Calculated properties

aqueous [ZnCl4]²⁻ (tetrahedral, singlet) was studied in ωB97M-V/SMD//B3LYP-D4 with no outer waters, where its HOMO energy equals -9.579 eV, its LUMO energy (may be a diffuse state) equals 1.013 eV, its continuum solvation energy equals -703.6 kJ/mol and its dipole moment (about the center of mass) equals 0.01 D.